Calculated properties

Within r2SCAN, the (12-32) surface of La2Au17 (No. 166) is found to have a surface energy σ of 0.9 J/m^2. The (1 0 0) surface of Sr16Ge15TaO48 (No. 225) was studied in r2SCAN, where its surface energy σ equals 1.2 J/m^2. Within r2SCAN+rVV10, the (1 0 0) surface of rock-salt CaO is found to have a surface energy σ of 0.9 J/m^2. In the lab, CaO (Fm-3m) shows a mean surface energy of 1.31 J/m² (heat of solution). The (0 1 -1) surface of Ba4Sn11OsO16 (No. 1) was studied in r2SCAN, where its surface energy σ equals 0.3 J/m^2. The (0 1 0) surface of RbPd4S2 (No. 65) was studied in r2SCAN, where its surface energy σ equals 0.3 J/m^2. Within r2SCAN+rVV10, the (1 0 0) surface of half-Heusler ThNiSn (nonmagnetic calculation) (remark: may be polar) is found to have a surface energy σ of 1.5 J/m^2. The (0 0 1) surface of TmWC2 (No. 62) was studied in r2SCAN, where its surface energy σ equals 2.1 J/m^2. Within r2SCAN, the (0 1 0) surface of Sc2AgTe (No. 63) is found to have a surface energy σ of 0.2 J/m^2. The (0001) surface of ScBe5 (No. 191) was studied in r2SCAN, where its surface energy σ equals 2.5 J/m^2. The (1 1 0) surface of HgCd3Se4 (No. 31) was studied in r2SCAN+rVV10, where its surface energy σ equals 0.4 J/m^2. The (0 1 -1) surface of La17LuSc6O36 (No. 1) was studied in r2SCAN (remark: may be polar), where its surface energy σ equals 1.1 J/m^2. Within r2SCAN, the (1 0 0) surface of W3Cr5 (No. 38) is found to have a surface energy σ of 2.9 J/m^2. The (0 1 0) surface of Mn5Fe3 (No. 65) was studied in r2SCAN, where its surface energy σ equals 2.2 J/m^2. Within r2SCAN+rVV10, the (10-14) surface of Bi2AsTe (R-3m) is found to have a surface energy σ of 0.4 J/m^2. The (1 1 0) surface of FeCo5Ga4 (No. 123) was studied in r2SCAN, where its surface energy σ equals 1.8 J/m^2. Within r2SCAN+rVV10, the (1 1 2) surface of Co4Be3Ge (No. 123) (nonmagnetic calculation) is found to have a surface energy σ of 3.0 J/m^2. The (11-21) surface of GdCuAl (No. 189) was studied in r2SCAN, where its surface energy σ equals 1.3 J/m^2. Within r2SCAN, the (1 3 2) surface of Mg2Rh3Si (No. 65) is found to have a surface energy σ of 1.8 J/m^2. Within r2SCAN, the (0 0 1) surface of Ti2Ag (No. 139) is found to have a surface energy σ of 1.4 J/m^2. Within r2SCAN, the (2-1-12) surface of BaSb2O6 (P-31m) is found to have a surface energy σ of 0.9 J/m^2. The (10-10) surface of CoRu3 (No. 194) was studied in r2SCAN, where its surface energy σ equals 2.8 J/m^2. The (10-10) surface of Sc3Ni2Al4 (P-6) (no spin) was studied in r2SCAN, where its surface energy σ equals 1.8 J/m^2. The (3 1 0) surface of Hf2TaSi2 (No. 127) was studied in r2SCAN, where its surface energy σ equals 2.6 J/m^2. Within PBEsol, the (10-10) surface of WC-type NbN (No. 187) is found to have a surface energy σ of 2.9 J/m^2. Within r2SCAN, the (1 2 0) surface of AgHg2BS4 (No. 31) is found to have a surface energy σ of 0.2 J/m^2. The (1 1 -2) surface of LaCoN3 (No. 12) (nonmagnetic calculation) was studied in r2SCAN, where its surface energy σ equals 0.6 J/m^2. Within r2SCAN, the (1 0 0) surface of LiCuHfSe3 (No. 62) is found to have a surface energy σ of 0.1 J/m^2. Within r2SCAN, the (111) surface of Ba4Ag4Ge2Te9 (Pbam) (remark: perhaps lowered by a distortion) is found to have a surface energy σ of 0.4 J/m^2. Within r2SCAN+U, the (21-31) surface of ZnMnSiO4 (R-3) is found to have a surface energy σ of 1.0 J/m^2. Within r2SCAN, the (310) surface of Ca2Ni3O8 (C2/m) (no spin) is found to have a surface energy σ of 1.5 J/m^2. Within r2SCAN, the (11-20) surface of Pt3Te2 (No. 155) is found to have a surface energy σ of 0.8 J/m^2. The (1 1 1) surface of CaSc2Te4 (No. 10) was studied in r2SCAN+rVV10, where its surface energy σ equals 0.4 J/m^2.